At the transition-state theory on optB88-vdW//r²SCAN+rVV10 level, the reaction C2H5S* → C2H5* + S* at a full inhibitor layer of diethyl sulfide (bound by Et2S → C2H5S* + C2H5*; 2.7 per nm²) on clean W(110) surface (slab cell with a surface area of 1.48 nm²) (remark: r2SCAN+rVV10 missed its lab check on layers' densities and losses; the loss may only thin the layer; the product can fall back, so it assumes a further step that takes 1 s; the products may lie far above their lowest places) shows a log10 of the net rate per site in s⁻¹, ignoring competing reactions (150 °C) of 9.6, a log10 of the net rate per site in s⁻¹, ignoring competing reactions (250 °C) of 7.9, a log10 of the net rate per site in s⁻¹, ignoring competing reactions (350 °C) of 6.6 and a log10 of the net rate per site in s⁻¹, ignoring competing reactions (450 °C) of 5.7. According to transition-state theory on HSE06-D3(BJ)//r²SCAN+rVV10, the reaction [C2H3O2]* + HfCp2Cl2 → Cl* + [C2H3O2]Hf(C5H5)2Cl (HfCp2Cl2 = dichlorobis(cyclopentadienyl)hafnium) at a full inhibitor layer of acetic acid (bound by AcOH + OH* → C2H3O2* + H2O; 3.4 per nm²), less one molecule per cell, on amorphous SiO₂ surface with an OH density of 4.1 nm⁻² (1.45 nm² slab cell, gas phase at 10 Pa) (remark: not checked against measurements; one patch of a glass that a learned potential made; the slab has a lower form; with estimated vibrations) has a log10 of the net rate per site in s⁻¹, ignoring competing reactions (150 °C) of -19.8, a log10 of the net rate per site in s⁻¹, ignoring competing reactions (250 °C) of -16.5 and a log10 of the net rate per site in s⁻¹, ignoring competing reactions (350 °C) of -14.2. According to transition-state theory on optB88-vdW//r²SCAN+rVV10, the reaction Mo(MeCp)(CO)2(NO) → Mo(MeCp)(CO)(NO)* + CO (Mo(MeCp)(CO)2(NO) = dicarbonyl(methylcyclopentadienyl)(nitrosyl)molybdenum) on β-Si3N4(0001) with 6.0 OH and 6.0 NH per nm² (1.50 nm² cell, gas at 10 Pa) (remark: r2SCAN+rVV10 missed its lab check on sticking probabilities; a lower path may exist; the slab has a lower form; with estimated vibrations) has a log10 of the net rate per site in s⁻¹, ignoring competing reactions (150 °C) of -9.7, a log10 of the net rate per site in s⁻¹, ignoring competing reactions (250 °C) of -8.1, a log10 of the net rate per site in s⁻¹, ignoring competing reactions (350 °C) of -7.0 and a log10 of the net rate per site in s⁻¹, ignoring competing reactions (450 °C) of -6.2. According to transition-state theory on ωB97M-V//r²SCAN+rVV10, the reaction [C4H9O3P]H* + HfCl4 → [C4H9O3P]HfCl3* + HCl at a full inhibitor layer of butylphosphonic acid (bound by BuPO3H2 + OH* → PC4H10O3* + H2O; 5.4 per nm²) on amorphous Al₂O₃ surface with an OH density of 7.2 nm⁻² (1.11 nm² slab cell, gas phase at 10 Pa) (remark: not checked against measurements; a product has no bond to the surface, and might desorb; from a constrained structure, not a true saddle; one patch of a glass that a learned potential made; other bonds change too; the reference layer relaxed to a lower form; the slab has a lower form; the top may be a constrained point on the way into the layer; with estimated vibrations) has a log10 of the net rate per site in s⁻¹, ignoring competing reactions (150 °C) of -4.4, a log10 of the net rate per site in s⁻¹, ignoring competing reactions (250 °C) of -3.6 and a log10 of the net rate per site in s⁻¹, ignoring competing reactions (350 °C) of -3.0.